We ran r2SCAN+rVV10 on YCu$_{2}$Sb$_{2}$O$_{4}$S$_{2}$ (I4/mmm) and found that its mean atomic volume is 15 Å³/atom.
We ran r2SCAN meta-GGA on La2FeCo2 (Immm) and found that its mean atomic volume is 20 Å³/atom.
When MoNi$_{6}$Pt (Fmmm) is calculated with r2SCAN meta-GGA, the mean atomic volume is 12 Å³/atom.
When VCrMn2 (Fm-3m) is calculated with r2SCAN meta-GGA, the mean atomic volume is 14 Å³/atom.